First-principles data

1. NdZn2Ge2 (110) surface (I4/mmm, tetragonal): r2SCAN meta-GGA surface energy σ 0.68 J/m2